| Compound | Case | Functional | Quadrupole coupling constant C_Q(²⁷Al) [MHz] | ∫(ρ↑ − ρ↓) dV over the atom's Voronoi cell [electrons] |
|---|---|---|---|---|
| AlN | substitutional Be on the Al site (Be_Al), charge 0, spin 1/2, about C3v symmetry, nucleus: Al with 4 N at 1.89 to 1.91 Å, 4.97 Å from the atom with the most spin, mean of 3 alike | DD-PBE0 on HSE06 geometries | 1.53 | 0.002 |